titanium tantalum carbide (Ti$_5$Ta$_3$C$_4$) (space group R3m), Sc incorporated on the Ti sublattice (Sc$_\text{Ti}$) (site 1 of 3), 1 in every 20 substituted; HSE06 (remark: doubtful); substitution energy 0.5 eV
hafnium manganese arsenide (Hf$_6$MnAs$_2$) (space group P31m), neutral Hf vacancy (V$_\text{Hf}$) (14-fold site), 27-atom cell, μ$_i$ = μ$_i$(pure element); MACE-MPA-0 (machine-learned potential); defect formation energy 2.3 eV
InGeTe$_2$ (space group R$\bar{3}$m), (11$\bar{2}$0)-oriented surface, d$_{slab}$ = 8.5 Å; GGA-PBEsol; surface energy 0.3 J/m2
intermetallic La$_3$Rh$_4$Ga$_2$ (space group C2/m), (010)-oriented surface, d$_{slab}$ = 6.3 Å; GGA-PBEsol; density of states within about 0.2 eV of the Fermi level 0.531 states/eV per atom